Calculated properties

the orthorhombic Ca2 Ni2 Zn1(1 0 0) surface (No. 71) (4.1 Å film) was studied in PET-OMat-S (machine-learned potential), where its γ<sub>surf</sub> equals 0.82 J/m².

the monoclinic Al1 Ni2 P1(0 1 0) surface (No. 14) (8.2 Å film) was studied in HSE (remark: doubtful: it includes the strain energy of another functional's geometry), where its γ<sub>surf</sub> equals 1.59 J/m².

Within GGA-PBEsol, the trigonal Ba1 Ga1 Ge1 H1(11-20) surface (No. 156) (4.3 Å film) is found to have a γ<sub>surf</sub> of 0.79 J/m².

The (100) surface of MgZnSe2 (Pmn21) (4.1 Å film) was studied in r²SCAN+D3(BJ) (remark: doubtful: it includes the strain energy of another functional's geometry), where its γ<sub>surf</sub> equals 0.50 J/m².

the orthorhombic B4 Mo2 Nb1 V1(0 1 0) surface (No. 38) (7.9 Å film) was studied in HISS (remark: doubtful: it includes the strain energy of another functional's geometry), where its γ<sub>surf</sub> equals 4.48 J/m².

Within PET-OMat-S (machine-learned potential), the tetragonal N1 Ta2 Zr1(1 0 0) surface (No. 129) (8.2 Å film) is found to have a γ<sub>surf</sub> of 2.31 J/m².

Within optPBE-vdW, the (001) surface of LaFeAl4 (Pmma) (20.7 Å film) (remark: doubtful: it includes the strain energy of another functional's geometry) is found to have a γ<sub>surf</sub> of 1.24 J/m².

the tetragonal Ag2 La1 Sn2(1 0 0) surface (No. 139) (9.0 Å film) was studied in HSE12 (remark: doubtful: it includes the strain energy of another functional's geometry), where its γ<sub>surf</sub> equals 1.11 J/m².

Within r²SCAN+rVV10+SOC, the orthorhombic As4 Ga3 In2 P1(0 1 0) surface (No. 44) (10.2 Å film) (remark: doubtful: it includes the strain energy of another functional's geometry) is found to have a γ<sub>surf</sub> of 0.81 J/m².

Within GGA-PBEsol, the orthorhombic Au1 Ba2 Se1(0 0 1) surface (No. 59) (9.4 Å film) is found to have a γ<sub>surf</sub> of 0.58 J/m².

Within TM, the cubic Mg1 Pd1 Zn1 Zr1(1 1 0) surface (No. 216) (18.3 Å film) (remark: doubtful: it includes the strain energy of another functional's geometry) is found to have a γ<sub>surf</sub> of 1.74 J/m².

the tetragonal Ga2 Hf1 Ti2(1 0 0) surface (No. 127) (10.8 Å film) was studied in r²SCAN+SOC, where its γ<sub>surf</sub> equals 2.21 J/m².